At the HSE06 on r2SCAN geometries level, an O atom (bonded to 3 In and 1 Zn at 1.93 to 2.18 Å) in amorphous InGaZnO$_{4}$ (a-InGaZnO$_{4}$) (defect-free, quenched sample 8) (remark: such values missed their lab check; a learned potential made the glass) shows a ¹⁷O quadrupole coupling constant (C_Q) of 1.58 MHz. According to LAK on r2SCAN geometries, an O atom (bonded to 3 In; 2.94 Å from the defect) at an O vacancy holding two H (charge +2; as one H on metal and a hydroxyl; the missing O was bonded to 3 In; nearest metals In at 1.9 Å, In at 2.1 Å, In at 2.3 Å, In at 3.1 Å and Ga at 3.3 Å) in a-InGaZnO (In:Ga:Zn = 2:1:1) (remark: such values missed their lab check; a learned potential made the glass) has a ¹⁷O quadrupole coupling constant (C_Q) of 5.06 MHz. According to LAK on r2SCAN geometries, an O atom (bonded to 3 In; 3.06 Å from the defect) at interstitial H (charge -1; as H on metal; nearest metals In at 1.8 Å, In at 1.9 Å, Ga at 2.8 Å, Ga at 3.0 Å and Ga at 3.7 Å) in amorphous In-Ga-O with In:Ga = 3:1 (remark: such values missed their lab check; a learned potential made the glass; usually not the lowest form at this charge) has a ¹⁷O quadrupole coupling constant (C_Q) of 4.78 MHz. At the HSE06 on r2SCAN geometries level, an O atom (bonded to 3 Ga; 3.53 Å from the defect) at interstitial H (charge +1; as a hydroxyl; nearest metals Ga at 2.5 Å, Ga at 2.6 Å, Ga at 2.6 Å, Ga at 3.2 Å and Ga at 3.3 Å) in amorphous Ga2O3 (remark: such values missed their lab check; a learned potential made the glass) shows a ¹⁷O quadrupole coupling constant (C_Q) of 6.51 MHz. At the LAK on r2SCAN geometries level, an O atom (bonded to 1 In and 3 Zn; 3.86 Å from the defect) at interstitial H (charge -1; as H on metal; nearest metals Zn at 1.9 Å, In at 2.0 Å, In at 2.2 Å, Zn at 3.2 Å and Ga at 3.3 Å) in a-InGaZnO (In:Ga:Zn = 5:1:6) (remark: such values missed their lab check; a learned potential made the glass; usually not the lowest form at this charge) shows a ¹⁷O quadrupole coupling constant (C_Q) of -2.41 MHz. According to r2SCAN, an O atom (bonded to 2 In and 1 Zn; 2.89 Å from the defect) at an O vacancy (charge 0; the missing O was bonded to 3 In; nearest metals In at 1.5 Å, In at 1.9 Å, In at 2.6 Å, In at 3.0 Å and In at 3.5 Å) in a-InGaZnO (In:Ga:Zn = 10:1:1) (remark: such values missed their lab check; a learned potential made the glass) has a ¹⁷O quadrupole coupling constant (C_Q) of 5.50 MHz and an asymmetry η$_{Q}$ of the quadrupole coupling tensor of 0.47. At the HSE06 on r2SCAN geometries level, an O atom (bonded to 4 In; 3.32 Å from the defect) at interstitial H (charge +1; as a hydroxyl; nearest metals Ga at 2.4 Å, In at 2.6 Å, In at 2.6 Å, In at 2.9 Å and Ga at 3.2 Å) in a-InGaZnO (In:Ga:Zn = 4:1:1) (remark: such values missed their lab check; a learned potential made the glass) shows a ¹⁷O quadrupole coupling constant (C_Q) of -2.47 MHz. According to HSE06 on r2SCAN geometries, an O atom (bonded to 1 In and 3 Zn; 2.84 Å from the defect) at an O vacancy holding one H (charge -1; as H on metal; the missing O was bonded to 1 In and 3 Zn; nearest metals Ga at 1.5 Å, In at 1.8 Å, Zn at 2.5 Å, Zn at 2.6 Å and Zn at 3.3 Å) in amorphous In-Ga-Zn oxide (In:Ga:Zn = 1:1:4) (remark: such values missed their lab check; a learned potential made the glass; metals trap two of the electrons, and in HSE06 such forms are almost never as stable as charge +1) has a ¹⁷O quadrupole coupling constant (C_Q) of -1.78 MHz. At the LAK on r2SCAN geometries level, an O atom (bonded to 2 In and 1 Ga; 3.69 Å from the defect) at interstitial H (charge -1; as H on metal; nearest metals Ga at 1.5 Å, Ga at 2.2 Å, Ga at 2.8 Å, Ga at 3.1 Å and Ga at 3.7 Å) in amorphous In-Ga-O with In:Ga = 1:2 (remark: such values missed their lab check; a learned potential made the glass; usually not the lowest form at this charge; includes a lasting rearrangement of the glass) shows a ¹⁷O quadrupole coupling constant (C_Q) of 4.12 MHz.